Computed values

formula & symmetry & case & functional & remark & result \\
\hline
OH⁻-induced Si–Si cleavage of SiH2(OH)-SiF3 in water (cluster model for Si) & - & associative pathway, 3 additional explicit waters, etchant concentration 1 mol/L & r2SCAN-D4/SMD//B3LYP-D4 & this method missed its lab check & effective activation Gibbs energy at 25 °C (maximum rise above the lowest preceding minimum, reactants included) 46.1 kJ/mol; log10 of the pseudo-first-order Eyring rate constant per bond in s⁻¹ at 25 °C and 1 mol/L etchant 4.7 \\
aqueous-phase reaction of two molecules of HF with the low-k SiCOH model cluster Si(OH)3–CH3 that breaks the Si–C bond & - & 3 further explicit waters, etchant at 1 mol/L, its parts already together, an alternative to the lowest path found, dissociative path & DLPNO-CCSD(T)/CBS//B3LYP-D4 plus ωB97M-V/SMD solvation & this method missed its lab check; rough, as a constrained structure stands in for a saddle & effective activation Gibbs energy at 25 °C (maximum rise above the lowest preceding minimum, reactants included) 183.6 kJ/mol \\
LiIrIn2 & Fm-3m & after r2SCAN structural relaxation & HSE & - & areal ballistic conductance for transport normal to the (001) plane 0.780 ×10¹⁵ S/m²; areal ballistic conductance for transport normal to the (110) plane 0.761 ×10¹⁵ S/m²; areal ballistic conductance for transport normal to the (111) plane 0.777 ×10¹⁵ S/m² \\
electron-impact ion-pair formation of Al⁺ and S⁻ from gas-phase AlS & - & - & ωB97M-V//ωB97X-D3(BJ) & not checked against measurements; unsure, as CCSD(T) disagrees & thermochemical onset at 0 K 7.69 eV \\
pristine Cu(111) & - & reaction [C5H7O2]* + Hf(OiPr)4 → OiPr* + [C5H7O2]Hf(OiPr)3* (Hf(OiPr)4 = tetraisopropoxohafnium) at a full inhibitor layer of acetylacetone (enol) (bound by Hacac → C5H7O2* + ½ H2; 2.7 per nm²), supercell area of 1.48 nm² & rev-vdW-DF2//r2SCAN+rVV10 & not checked against measurements; a product has no bond to the surface, and might desorb & reaction energy to the adsorbed products, relative to the separated reactants -0.91 eV \\
nickel disilicide & - & A-type step on the (111) surface, CaF2 type, unreconstructed, intact Si-Ni-Si terrace layer, step height 1 layer, vicinal plane (223), terrace width 15.4 Å, 3rd lowest-energy edge (PBEsol, midpoint μ), min. CN = 4 at Ni, ΔN_Si = −1 per period vs. bulk + terraces & LDA on rescaled PBEsol geometries & rough, as it depends on the slab's thickness; such dipoles came out smaller than the few measured ones & step dipole moment per repeat unit (positive when it reduces the work function) 0.002 D \\
amorphous InGaZnO4 & - & O atom (bonded to 1 In, 2 Ga and 1 Zn; to 1 In and 2 Ga without the defect; 3.91 Å from the defect) at an O vacancy holding one H (charge +1; as H on metal; the missing O was bonded to 1 Ga and 2 Zn; nearest metals Ga at 1.7 Å, Zn at 2.2 Å, Zn at 2.3 Å, Ga at 3.2 Å and Ga at 3.4 Å) & LAK on r2SCAN geometries & such values missed their lab check; a learned potential made the glass & ¹⁷O quadrupole coupling constant (C_Q) -3.09 MHz \\
In-Zn-O in the amorphous phase (In:Zn at. ratio 1:3) & - & O atom (of a hydroxyl; neighbours Zn at 1.99 Å (which has 4 O), Zn at 2.01 Å (4 O), Zn at 2.02 Å (4 O); H at 0.995 Å; 1.0 Å from the defect) at interstitial H (charge +1; as a hydroxyl; nearest metals Zn at 2.5 Å, Zn at 2.5 Å, Zn at 2.5 Å, Zn at 2.6 Å and Zn at 2.7 Å) & r2SCAN with half a core hole & such values missed their lab check; a learned potential made the glass & change in oxygen K-edge X-ray absorption onset energy from that of the same atom without the defect 2.26 eV; shift in the center of gravity of the O K-edge absorption relative to the same atom without the defect 1.73 eV \\
interstitial oxygen at an asymmetric 22° grain boundary in hexagonal close-packed ruthenium, boundary planes (10 -9 -1 7)/(5 -11 6 7) & - & site 1 of 136, sorted from most to least stable with an ML potential, 0.84 solute atoms nm⁻² & r²SCAN & - & closest O-Ru approach 1.95 Å; Q_Bader of solute O -0.98 e; volume of the Voronoi polyhedron around the O solute 11.4 Å3 \\
single Co atom adsorbed on Rh(100) & - & - & GGA-PBEsol & the same calculation in r2SCAN+rVV10 missed its lab check on barriers & hopping diffusion barrier E_hop along the lowest-barrier direction 0.891 eV; energy barrier for the exchange mechanism with a surface atom 1.232 eV \\
a-SiO2/a-InGaZnO4 stack & - & O atom (bonded to 2 Si at 1.64 to 1.66 Å and 1 In at 2.43 Å; 5.4 Å from the defect's centre; 3.0 Å into the amorphous SiO2 from the interface) at an O vacancy (charge 0; 1.3 Å into the amorphous InGaZnO4 from the interface) in a stack & r2SCAN ΔSCF on HSE06 geometries & atoms' shifts narrowly missed their lab check; one small model of the interface; includes a wider rearrangement of the stack & O 1s BE shift vs. the same atom without the defect 0.90 eV \\
ligand-exchange pathway from Rh(CH2CHCH2)3 + Al(CH3)3 to Rh(CH2CHCH2)2(CH3) + Al(CH2CHCH2)(CH3)2 in the gas phase & - & - & PW6B95-D3(BJ)//ωB97X-D3(BJ) & not checked against measurements & 298 K reaction enthalpy 64.8 kJ/mol \\